DFT (r2SCAN) predicts that SnTiO₃ (tin titanium oxide) in #11 has a mean bond length between the Sn site and its 5 nearest neighbours of 2.453 Å.